CdZn3Pb2O8 [R-3m]; PET-OMAD-S (machine-learned potential); lowest optical phonon at the zone centre (negative if imaginary) 78.57 cm⁻¹
FeAlO4 [P21/c]; DFT-r2SCAN (remark: not the ground state); lowest optical phonon at the zone centre (negative if imaginary) 147.9 cm⁻¹
ZrCuAg2 [I4/mmm]; DFT-r2SCAN; lowest optical phonon at the zone centre (negative if imaginary) 113.0 cm⁻¹
Na2TlPO4 [I-42m]; SevenNet-l3i5+D3(BJ) (machine-learned potential); lowest optical phonon at the zone centre (negative if imaginary) 56.07 cm⁻¹
Nb5Cu [P4/mmm]; DFT-PBEsol; lowest optical phonon at the zone centre (negative if imaginary) 84.03 cm⁻¹; resistivity from phonons at 300 K (in the basal plane) 20.49 μΩ cm; resistivity from phonons at 300 K (along c) 34.92 μΩ cm; electron-phonon coupling constant λ 0.832; electrons' mean free path at 300 K 3.519 nm
ZrAlSe [P4/nmm]; PET-OMat-S (machine-learned potential); lowest optical phonon at the zone centre (negative if imaginary) 89.37 cm⁻¹
LiBeP [P-6m2]; DFT-PBEsol; lowest optical phonon at the zone centre (negative if imaginary) -314.0 cm⁻¹
Al5N3O3 [Pmm2]; DFT-r2SCAN; lowest optical phonon at the zone centre (negative if imaginary) 118.2 cm⁻¹
BaSrCdMoO6 [F-43m], on the lattice of BaSrZnMoO6; DFT-PBEsol; lowest optical phonon at the zone centre (negative if imaginary) -199.5 cm⁻¹; mean electronic relative permittivity 5.215; long-wavelength refractive index (mean over directions) 2.284; birefringence (extraordinary less ordinary index) 0.000
MoV2S4Se2 [P-3m1]; rVV10; lowest optical phonon at the zone centre (negative if imaginary) 24.93 cm⁻¹
TiMo2Al [F-43m]; EAM (force field); lowest optical phonon at the zone centre (negative if imaginary) 170.5 cm⁻¹
Co3Si [Pm-3m], -0.75% biaxial strain in the (111) plane; DFT-PBEsol; lowest optical phonon at the zone centre (negative if imaginary) 199.9 cm⁻¹
SnPb2SiO8 [P2/m]; DFT-PBEsol; lowest optical phonon at the zone centre (negative if imaginary) -130.6 cm⁻¹
white tin (elemental tin), under biaxial strain of +2% in the (110) plane; DFT (LDA); lowest optical phonon at the zone centre (negative if imaginary) 46.85 cm⁻¹
K2BaMo2O8 [R-3m]; DFT-r2SCAN; lowest optical phonon at the zone centre (negative if imaginary) -28.32 cm⁻¹; mean electronic relative permittivity 2.940; long-wavelength refractive index (mean over directions) 1.715; birefringence (extraordinary less ordinary index) -0.053
rutile vanadium(IV) oxide [P42/mnm], under uniaxial strain of +2% in the [110] direction, other dimensions fixed; PET-OMat-S (machine-learned potential) (remark: doubtful: it relaxed to a cell whose proportions differ from the given one's by over 8%); lowest optical phonon at the zone centre (negative if imaginary) 142.8 cm⁻¹